* trigonal O₆Os₂Sr (No. 162): SevenNet-l3i5 (machine-learned potential) volume 14.4 A^3/atom